When MnTaO4 (C2/m) (at 300 K) is calculated with r2SCAN+U, the lattice thermal conductivity is 7.6 W/(m K), the kL (no isotope scattering) is 7.6 W/(m K), the lattice thermal conductivity of a polycrystal with 100 nm grains is 4.8 W/(m K), the lattice thermal diffusivity is 3.1 mm²/s, the isochoric heat capacity per unit volume is 2.44 MJ/(m³ K) and the heat-capacity-weighted phonon–phonon linewidth in per cent of frequency is 2.7.
We ran r2SCAN and r2SCAN+rVV10 on Y2TeS2 (Immm) and found that its highest infrared-active longitudinal optical mode frequency is 367 cm-1.
When hole carriers in trigonal F2 O6 P2 Ti1 (No. 164) is calculated with HSE06 with spin–orbit coupling, the S (600 K, doping 1e+18 cm⁻³) is 700 μV/K, the S (600 K, doping 1e+19 cm⁻³) is 501 μV/K, the S (600 K, doping 1e+20 cm⁻³) is 303 μV/K and the S (600 K, doping 1e+21 cm⁻³) is 110 μV/K.
When orthorhombic Ca2 O3 Zn1 (No. 36) (300 K) is calculated with r²SCAN, the single-grain lattice thermal conductivity κl (a axis, 100 nm grain) is 5.0 W/(m K), the κL ∥ b (within one 100 nm grain) is 5.5 W/(m K) and the grain-interior phonon thermal conductivity parallel to c at 100 nm grain size is 12 W/(m K).